First-principles data

| Formula | Symmetry | System | Method | Result | expt. |
|---|---|---|---|---|---|
| monoclinic Mg3P2 (magnesium phosphide) | C2/m | -1.6% (001) biaxial strain | DD-PBE0 | calculated band-gap energy 1.9 eV | unstrained Mg3P2 (Ia-3): band gap = 1.6 eV (approximate value) |
| rhombohedral MgHg5Se6 | R3 | - | r2SCAN | density ρ 7.138 g/cm^3; average nearest-neighbor distance ⟨d_NN⟩ 2.638 angstrom; length of lattice vector a 7.526 angstrom; cell parameter along the c axis 21.36 angstrom; avg. NN distance at the Hg site (4 neighbors) 2.680 angstrom | - |
| rhombohedral NiB4 | R-3m | -0.8% (0001) biaxial strain | r2SCAN | volume 7 Å^3/atom | - |
| monoclinic Ta4Pd3Au | Pm | +0.5% (100) biaxial strain | PBEsol | volume 17 Å^3/atom | - |